Formula & Symmetry & Case & Method & Remark & Result & measured \\
\hline
orthorhombic In₂Ga₂N₃As & Pmm2, #25 & (010) in-plane biaxial strain of +1.2% & HSE03 & - & atomic volume 16.1 Å³/atom & - \\
monoclinic Mn₂VO₄ & C2/m, #12 & - & DFT (PBEsol) & not the ground state & Debye temperature from elastic constants 397.0 K & - \\
TaW2N3 & P31m & - & DFT (PBEsol) & - & min. optical phonon freq. at Γ (imag. as negative) -84.64 cm-1 & - \\
monoclinic Al₂Ga₂SiO₈ & C2/m, #12 & - & r2SCAN meta-GGA & - & directional harmonic mean hole mass ⟨1/m_h*⟩⁻¹ 3.509 m_e; highest Γ-point phonon frequency of the simulation cell 890.6 cm-1; mixing enthalpy with respect to C2/m Al₄SiO₈ and C2/m Ga₄SiO₈ -8.952 meV per atom & - \\
triclinic Ca₃At₂I₄ & P1̄, #2 & - & r²SCAN-L & doubtful: it includes the strain energy of another functional's geometry & enthalpy of formation -1.89 eV per atom & - \\
orthorhombic mercuric oxide & - & - & DFT-LDA & doubtful: the k-points may have missed a band edge, or a crossing of bands & calculated E_g 1.03 eV & band gap 1.9 eV (montroydite) \\
orthorhombic Ta₂Nb₂AsP₃ & Pmm2, #25 & - & DFT (PBEsol) & - & enthalpy of formation -0.97 eV per atom & - \\
tetragonal K₂LiIrCl₆ & I4/m, #87 & cell parameters taken from Rb₂LiIrCl₆ & HSE12s & - & calculated smallest direct gap 3.462 eV & - \\
rhombohedral Mg₂Cd₃STe₄ & R3m, #160 & - & r2SCAN meta-GGA & - & directional harmonic mean hole mass ⟨1/m_h*⟩⁻¹ 0.339 m_e & - \\
trigonal Hg₈Se₃Te₅ & P3m1, #156 & - & r2SCAN meta-GGA & - & volumetric mass density 7.731 g cm⁻³; average nearest-neighbor distance 2.752 angstrom; cell parameter a 4.544 angstrom; cell length c 29.78 angstrom; average nearest-neighbor distance at the 4-coordinate Hg site 2.787 angstrom & - \\
tetragonal KLi₂PS₄ & I4̄2m, #121 & - & r2SCAN meta-GGA & - & volumetric mass density 2.055 g cm⁻³; average nearest-neighbor distance 2.306 angstrom; cell parameter a 6.497 angstrom; cell length c 8.123 angstrom; average nearest-neighbor distance at the 4-coordinate P site 2.052 angstrom & - \\
plattnerite (lead dioxide) & - & (100) in-plane biaxial strain of +1.2% & HSE12s & - & calculated E_g 0.49 eV & unstrained PbO2 (β, P42/mnm): optical gap 1.7 eV \\